Relaxed structures from a DFT study of Ta on Si's site at the Si core of the 90° Shockley partial in SiC (F-43m)

They can include metastable forms and reference structures, such as a clean host or a free molecule. Learned potentials proposed many of the starting structures, and made any amorphous part.

The defect in the dipole's cell (C288Si287Ta, net moment 1 μB), relaxed in r2SCAN:
576
Lattice="15.0888 -15.1411 0.0158 16.9147 15.1411 -0.0209 0 0 12.3218" pbc="T T T"
Si 17.458 -12.287 0.011
C 12.055 -10.413 0.011
Si 13.837 -9.777 0.01
C 8.443 -7.881 0.017
C 13.824 -7.881 0.007
Si 15.609 -7.255 0.006
C 15.647 -5.363 0.005
C 20.927 -5.383 0.006
Si 22.699 -4.787 0.022
Si 6.596 -4.695 0.01
Si 12.091 -4.711 0.003
Si 17.434 -4.735 0.003
C 22.752 -2.902 0.024
C 27.84 -2.916 0.007
C 6.515 -2.8 0.007
C 17.543 -2.846 0
Si 2.847 -2.2 0.003
C 2.607 -0.311 0.029
C 14.312 -0.311 -0.002
Si 0.804 0.321 0.003
Si 6.049 0.357 0.016
C 16.287 2.213 -0.004
C 27.268 2.159 0.005
Si 18.087 2.843 -0.007
Si 29.043 2.831 -0.006
Si 12.834 2.903 -0.002
C 18.156 4.734 0
C 23.551 4.683 0.029
C 12.87 4.768 0.004
Si 25.353 5.333 0.005
Si 14.632 5.38 0.002
Si 19.952 5.354 0.005
C 9.339 7.243 -0.004
C 14.634 7.256 0.005
C 19.965 7.253 0.002
Si 11.102 7.853 0.018
Si 16.397 7.887 -0.001
Si 21.754 7.887 0.007
C 11.078 9.715 0.046
C 16.354 9.773 -0.005
C 21.724 9.79 -0.003
Si 12.823 10.356 0.005
Si 18.116 10.407 -0.009
Si 14.463 12.908 -0.018
Si 10.937 0.506 0.13
Si 23.546 2.757 0.065
Si 24.521 -2.324 0.17
C 25.056 -0.5 0.606
Si 8.845 0.524 1.155
C 26.589 -0.493 1.316
C 9.456 -2.704 1.351
C 13.051 -12.935 1.547
Si 14.813 -12.295 1.55
C 14.738 -10.406 1.549
C 20.033 -10.374 1.531
Si 16.506 -9.772 1.547
C 11.131 -7.883 1.547
C 16.492 -7.885 1.545
C 21.776 -7.885 1.537
Si 12.93 -7.25 1.549
Si 18.262 -7.253 1.544
Si 23.545 -7.294 1.549
C 18.293 -5.371 1.543
C 7.541 -5.296 1.548
C 12.968 -5.348 1.548
Si 20.068 -4.755 1.545
Si 14.774 -4.727 1.546
Si 9.364 -4.645 1.518
C 20.152 -2.87 1.54
C 3.772 -2.825 1.54
C 14.885 -2.834 1.547
Si 16.703 -2.203 1.539
Si 11.361 -2.128 1.516
C 22.174 -0.382 1.489
C 16.946 -0.317 1.525
Si 18.769 0.311 1.498
Si 30.169 0.312 1.511
C 3.261 2.225 1.533
C 13.663 2.228 1.539
C 18.966 2.199 1.528
C 8.46 2.328 1.459
Si 20.799 2.804 1.533
Si 4.986 2.894 1.517
Si 15.437 2.854 1.539
Si 10.214 2.957 1.523
C 15.5 4.74 1.541
C 20.848 4.708 1.543
C 26.245 4.668 1.54
C 10.224 4.803 1.536
Si 6.698 5.399 1.507
Si 11.994 5.387 1.544
Si 17.277 5.368 1.54
C 17.286 7.257 1.54
Si 13.746 7.875 1.547
Si 19.064 7.885 1.54
C 13.708 9.75 1.548
C 19.025 9.78 1.535
Si 15.456 10.395 1.536
Si 20.8 10.419 1.533
C 15.361 12.28 1.523
Si 17.096 12.929 1.522
C 16.882 14.821 1.518
Si 11.132 -9.801 1.552
Si 7.543 -7.23 1.558
C 23.54 -5.446 1.559
Si 25.289 -4.838 1.625
Si 21.925 -2.273 1.554
Si 26.962 -2.329 1.555
Si 5.537 -2.167 1.555
C 5.323 -0.273 1.607
C 11.792 -0.282 1.578
Si 3.471 0.339 1.562
Si 13.529 0.338 1.553
Si 26.27 2.729 1.552
Si 22.655 5.328 1.567
C 11.988 7.247 1.556
C 22.665 7.251 1.55
C 25.261 -2.995 1.714
C 24.386 2.108 1.656
Si 23.921 0.233 1.869
C 9.218 -0.18 2.891
C 29.274 -0.335 3.011
Si 21.344 0.268 3.019
Si 27.399 0.266 2.963
Si 7.584 2.942 3.01
C 7.581 4.797 3.041
C 15.714 -12.927 3.089
Si 17.464 -12.289 3.092
C 12.051 -10.42 3.089
C 17.396 -10.405 3.086
Si 13.834 -9.781 3.087
Si 19.151 -9.765 3.08
C 8.442 -7.88 3.097
C 13.824 -7.885 3.086
C 19.132 -7.892 3.082
Si 15.608 -7.256 3.085
Si 20.895 -7.276 3.08
Si 10.239 -7.227 3.084
C 15.647 -5.365 3.084
C 20.903 -5.419 3.084
C 10.262 -5.294 3.073
Si 22.668 -4.847 3.092
Si 6.607 -4.682 3.095
Si 12.084 -4.698 3.087
Si 17.433 -4.736 3.083
C 22.676 -3.02 3.089
C 27.843 -2.903 3.102
C 6.428 -2.761 3.099
C 12.168 -2.795 3.095
C 17.539 -2.848 3.08
Si 2.841 -2.204 3.09
Si 14.034 -2.186 3.09
Si 19.329 -2.224 3.077
Ta 8.454 -2.116 3.052
C 2.616 -0.311 3.087
C 14.312 -0.303 3.111
C 19.552 -0.336 3.056
Si 0.817 0.322 3.071
Si 16.117 0.325 3.085
Si 10.942 0.4 3.085
C 16.293 2.213 3.078
C 21.662 2.156 3.096
C 27.243 2.165 3.065
C 5.833 2.329 3.066
C 11.052 2.275 3.059
Si 18.092 2.84 3.073
Si 29.032 2.821 3.061
Si 12.815 2.876 3.076
C 12.858 4.75 3.083
C 18.159 4.732 3.078
C 23.548 4.682 3.129
Si 25.353 5.33 3.087
Si 9.344 5.4 3.072
Si 14.626 5.37 3.082
Si 19.954 5.352 3.083
C 14.629 7.249 3.085
C 9.337 7.253 3.082
C 19.966 7.252 3.08
Si 11.105 7.848 3.102
Si 16.393 7.883 3.081
Si 21.756 7.888 3.086
C 11.087 9.7 3.129
C 16.351 9.769 3.077
C 21.727 9.796 3.077
Si 12.822 10.359 3.094
Si 18.112 10.403 3.074
C 18.006 12.292 3.065
Si 14.458 12.917 3.056
Si 6.025 0.467 3.206
Si 23.535 2.758 3.185
Si 24.356 -2.348 3.267
C 23.845 -0.514 3.731
Si 8.136 0.503 4.239
C 22.307 -0.503 4.405
C 26.732 -0.38 4.548
C 8.446 2.321 4.547
C 13.037 -12.938 4.622
Si 14.807 -12.3 4.627
C 14.734 -10.409 4.628
C 20.032 -10.372 4.627
Si 11.15 -9.779 4.63
Si 16.504 -9.775 4.626
C 11.14 -7.871 4.624
C 16.489 -7.889 4.625
C 21.778 -7.883 4.62
Si 18.259 -7.257 4.622
Si 23.546 -7.284 4.637
Si 7.542 -7.234 4.64
Si 12.935 -7.245 4.625
C 18.288 -5.378 4.623
C 23.542 -5.43 4.644
C 7.543 -5.303 4.636
C 12.973 -5.348 4.622
Si 20.061 -4.768 4.622
Si 9.369 -4.668 4.626
Si 14.777 -4.728 4.624
C 20.137 -2.894 4.62
C 3.754 -2.843 4.641
C 14.891 -2.839 4.624
Si 21.907 -2.329 4.611
Si 26.956 -2.272 4.632
Si 5.503 -2.167 4.643
Si 16.704 -2.204 4.621
C 16.948 -0.318 4.622
Si 3.416 0.332 4.644
Si 18.749 0.314 4.603
Si 30.149 0.31 4.57
C 3.255 2.225 4.62
C 13.65 2.228 4.622
C 18.954 2.204 4.617
Si 15.433 2.85 4.618
Si 20.779 2.818 4.622
Si 26.34 2.808 4.637
Si 4.983 2.899 4.615
Si 10.206 2.908 4.596
C 15.497 4.737 4.622
C 20.841 4.718 4.628
C 26.28 4.713 4.622
C 10.217 4.771 4.608
Si 22.648 5.339 4.65
Si 6.7 5.397 4.591
Si 11.987 5.374 4.625
Si 17.276 5.364 4.62
C 11.985 7.238 4.638
C 17.284 7.253 4.62
C 22.661 7.256 4.631
Si 13.745 7.869 4.627
Si 19.063 7.88 4.621
C 13.71 9.742 4.628
C 19.021 9.773 4.615
Si 15.455 10.396 4.616
Si 20.794 10.411 4.618
C 15.359 12.286 4.603
Si 17.097 12.931 4.604
C 16.883 14.824 4.584
Si 25.298 -4.826 4.684
C 25.275 -2.975 4.74
C 9.461 -2.742 4.729
Si 11.327 -2.137 4.663
C 5.163 -0.293 4.678
C 11.606 -0.254 4.696
Si 13.46 0.347 4.651
C 24.559 2.142 4.741
Si 24.988 0.259 4.954
C 7.83 -0.28 5.966
Si 21.517 0.259 6.049
Si 8.312 -2.131 6.143
C 19.64 -0.339 6.103
C 29.357 -0.339 6.126
Si 27.565 0.264 6.082
C 21.694 2.157 6.138
C 5.877 2.251 6.142
Si 7.591 2.932 6.1
C 7.58 4.788 6.126
Si 9.345 5.388 6.147
Si 14.463 12.908 6.144
C 15.708 -12.927 6.17
Si 17.459 -12.287 6.171
C 12.055 -10.414 6.171
C 17.395 -10.4 6.167
Si 13.837 -9.777 6.17
Si 19.149 -9.748 6.16
C 8.443 -7.883 6.179
C 13.824 -7.882 6.167
C 19.138 -7.873 6.162
Si 15.609 -7.255 6.166
Si 20.906 -7.257 6.16
Si 10.243 -7.245 6.169
C 15.647 -5.364 6.166
C 20.927 -5.383 6.166
C 10.273 -5.336 6.158
Si 22.699 -4.788 6.183
Si 6.595 -4.698 6.175
Si 12.093 -4.714 6.164
Si 17.434 -4.736 6.164
C 22.752 -2.902 6.184
C 27.84 -2.916 6.169
C 6.511 -2.804 6.168
C 12.213 -2.819 6.169
C 17.543 -2.846 6.162
Si 2.847 -2.2 6.181
Si 14.047 -2.196 6.168
Si 19.341 -2.222 6.153
C 2.611 -0.31 6.192
C 14.308 -0.312 6.168
Si 0.806 0.322 6.164
Si 16.105 0.324 6.154
Si 6.051 0.357 6.175
C 16.286 2.212 6.16
C 27.268 2.159 6.166
C 11.078 2.351 6.153
Si 18.086 2.843 6.156
Si 23.546 2.756 6.227
Si 29.043 2.831 6.154
Si 12.832 2.902 6.16
C 18.156 4.733 6.162
C 23.55 4.682 6.19
C 12.869 4.767 6.166
Si 25.353 5.331 6.167
Si 14.631 5.379 6.163
Si 19.952 5.354 6.166
C 9.338 7.242 6.158
C 14.633 7.256 6.167
C 19.964 7.252 6.163
Si 11.102 7.853 6.18
Si 16.397 7.887 6.161
Si 21.753 7.886 6.168
C 11.078 9.715 6.208
C 16.354 9.773 6.158
C 21.723 9.788 6.158
Si 12.823 10.355 6.167
Si 18.116 10.407 6.156
C 18.009 12.296 6.152
Si 24.521 -2.324 6.331
Si 10.926 0.506 6.297
C 25.056 -0.5 6.766
Si 8.822 0.511 7.328
C 26.588 -0.493 7.477
C 9.409 -2.737 7.629
C 8.454 2.322 7.625
C 13.052 -12.934 7.707
Si 14.814 -12.295 7.711
C 14.739 -10.406 7.709
C 20.032 -10.37 7.689
Si 11.133 -9.804 7.714
Si 16.507 -9.773 7.707
C 11.132 -7.889 7.711
C 16.492 -7.886 7.706
C 21.775 -7.884 7.697
Si 12.931 -7.254 7.71
Si 18.263 -7.253 7.704
Si 23.545 -7.294 7.71
Si 7.544 -7.231 7.721
C 12.969 -5.352 7.71
C 18.294 -5.371 7.704
C 23.54 -5.446 7.719
C 7.547 -5.297 7.71
Si 20.068 -4.755 7.706
Si 9.367 -4.666 7.675
Si 14.775 -4.73 7.708
C 20.152 -2.871 7.7
C 3.813 -2.814 7.718
C 14.889 -2.837 7.711
Si 21.926 -2.273 7.714
Si 26.961 -2.329 7.716
Si 16.704 -2.205 7.701
Si 5.598 -2.146 7.732
Si 11.345 -2.149 7.69
C 22.175 -0.382 7.65
C 11.763 -0.296 7.75
C 16.946 -0.318 7.688
Si 3.477 0.342 7.723
Si 13.509 0.33 7.72
Si 18.769 0.311 7.66
Si 30.17 0.313 7.672
C 3.261 2.227 7.693
C 13.653 2.221 7.702
C 18.966 2.199 7.69
Si 26.27 2.728 7.713
Si 20.799 2.805 7.695
Si 4.984 2.901 7.675
Si 15.431 2.851 7.701
Si 10.205 2.95 7.684
C 15.497 4.737 7.703
C 20.848 4.71 7.704
C 26.245 4.667 7.701
C 10.221 4.798 7.698
Si 22.655 5.329 7.729
Si 6.697 5.401 7.666
Si 11.99 5.383 7.705
Si 17.276 5.368 7.702
C 11.987 7.244 7.717
C 17.288 7.259 7.702
C 22.666 7.253 7.711
Si 13.745 7.873 7.708
Si 19.068 7.89 7.702
C 13.708 9.749 7.71
C 19.034 9.787 7.697
Si 15.456 10.395 7.698
Si 20.814 10.43 7.697
C 15.36 12.28 7.687
Si 17.096 12.93 7.687
C 16.882 14.822 7.679
Si 25.289 -4.838 7.786
C 5.334 -0.258 7.773
C 24.386 2.108 7.818
C 25.26 -2.995 7.875
Si 23.922 0.233 8.03
C 9.096 -0.274 9.054
Si 27.399 0.266 9.124
C 15.714 -12.926 9.25
C 17.396 -10.404 9.247
Si 13.835 -9.782 9.249
Si 19.151 -9.763 9.241
C 13.825 -7.887 9.248
C 19.132 -7.891 9.243
Si 15.609 -7.257 9.246
Si 20.895 -7.275 9.24
Si 10.239 -7.232 9.247
C 15.648 -5.367 9.246
C 20.903 -5.418 9.245
C 10.259 -5.305 9.235
Si 12.082 -4.705 9.249
Si 17.434 -4.737 9.244
C 17.542 -2.849 9.241
Si 19.33 -2.225 9.238
Si 8.598 -2.103 9.184
C 2.619 -0.307 9.247
C 19.553 -0.336 9.217
C 29.274 -0.335 9.171
Si 0.818 0.323 9.231
Si 16.113 0.324 9.246
Si 21.345 0.268 9.18
C 11.019 2.24 9.219
C 16.291 2.212 9.238
C 27.244 2.164 9.226
C 5.825 2.35 9.227
Si 18.092 2.841 9.234
Si 29.033 2.82 9.222
Si 7.58 2.949 9.173
Si 12.795 2.856 9.236
C 12.848 4.736 9.244
C 18.161 4.735 9.239
C 7.58 4.802 9.201
Si 25.353 5.329 9.248
Si 9.343 5.401 9.233
Si 14.62 5.364 9.243
Si 19.958 5.358 9.243
C 14.627 7.245 9.246
C 9.337 7.253 9.243
C 19.976 7.265 9.241
Si 16.394 7.882 9.242
Si 21.77 7.905 9.247
C 16.354 9.77 9.238
C 21.758 9.83 9.237
Si 18.118 10.406 9.235
C 18.016 12.296 9.226
Si 14.456 12.917 9.217
Si 17.465 -12.287 9.253
C 12.052 -10.422 9.251
C 8.442 -7.883 9.258
Si 22.668 -4.846 9.253
Si 6.649 -4.637 9.255
C 22.676 -3.02 9.25
C 27.841 -2.903 9.263
C 12.17 -2.805 9.257
C 6.638 -2.669 9.253
Si 2.857 -2.199 9.25
Si 14.031 -2.191 9.251
C 14.305 -0.307 9.271
Si 10.87 0.35 9.251
C 21.662 2.157 9.257
Si 23.535 2.758 9.347
C 23.547 4.682 9.29
Si 11.105 7.848 9.263
C 11.087 9.7 9.29
Si 12.822 10.358 9.255
Si 24.356 -2.348 9.428
Si 6.013 0.5 9.375
C 23.846 -0.514 9.892
Si 8.108 0.517 10.408
C 22.308 -0.503 10.566
C 26.732 -0.38 10.709
Si 30.149 0.31 10.731
C 8.442 2.325 10.707
C 16.883 14.824 10.744
C 13.037 -12.938 10.783
Si 14.808 -12.3 10.788
C 14.735 -10.409 10.79
C 20.031 -10.366 10.791
Si 11.15 -9.78 10.791
Si 16.504 -9.776 10.788
C 11.141 -7.873 10.786
C 16.489 -7.889 10.787
C 21.777 -7.881 10.781
Si 18.26 -7.258 10.784
Si 23.545 -7.283 10.798
Si 7.543 -7.231 10.799
Si 12.936 -7.247 10.787
C 12.973 -5.351 10.784
C 18.289 -5.378 10.785
C 23.542 -5.429 10.805
C 7.547 -5.3 10.794
Si 20.061 -4.769 10.784
Si 25.298 -4.826 10.844
Si 9.363 -4.664 10.783
Si 14.777 -4.73 10.785
C 20.138 -2.895 10.782
C 3.796 -2.832 10.784
C 14.894 -2.841 10.783
C 9.401 -2.737 10.762
Si 21.908 -2.329 10.773
Si 26.955 -2.272 10.793
Si 11.3 -2.152 10.81
Si 16.706 -2.205 10.781
Si 5.564 -2.146 10.788
C 5.161 -0.283 10.841
C 16.949 -0.319 10.78
Si 3.415 0.334 10.807
Si 13.448 0.341 10.806
Si 18.75 0.315 10.763
C 3.254 2.227 10.783
C 13.643 2.223 10.78
C 18.955 2.205 10.777
Si 15.429 2.848 10.777
Si 20.78 2.82 10.782
Si 26.34 2.808 10.798
Si 4.98 2.907 10.78
Si 10.198 2.905 10.757
C 15.495 4.735 10.782
C 20.842 4.72 10.788
C 26.28 4.712 10.783
C 10.217 4.77 10.768
Si 22.649 5.342 10.81
Si 6.699 5.4 10.753
Si 11.985 5.372 10.786
Si 17.276 5.365 10.78
C 11.985 7.237 10.798
C 17.287 7.255 10.781
C 22.663 7.26 10.792
Si 13.745 7.868 10.787
Si 19.067 7.886 10.781
C 13.711 9.742 10.788
C 19.03 9.78 10.775
Si 15.455 10.396 10.776
Si 20.808 10.421 10.775
C 15.359 12.286 10.761
Si 17.097 12.931 10.76
C 25.275 -2.974 10.901
C 11.586 -0.268 10.851
C 24.559 2.142 10.902
Si 24.988 0.259 11.115
C 7.83 -0.271 12.124
Si 8.317 -2.12 12.214
Si 21.518 0.259 12.209
Si 27.565 0.265 12.243
C 15.708 -12.927 12.331
C 17.395 -10.4 12.329
Si 19.149 -9.747 12.324
C 19.138 -7.873 12.325
Si 20.906 -7.257 12.322
Si 10.241 -7.239 12.326
C 10.269 -5.325 12.314
C 12.21 -2.818 12.317
Si 14.046 -2.195 12.32
Si 19.341 -2.222 12.314
C 19.64 -0.339 12.263
C 29.357 -0.339 12.287
Si 16.106 0.324 12.31
C 21.694 2.157 12.298
C 5.877 2.252 12.306
C 11.08 2.352 12.311
Si 7.591 2.937 12.259
C 7.579 4.791 12.287
Si 9.345 5.389 12.307
C 18.009 12.296 12.301
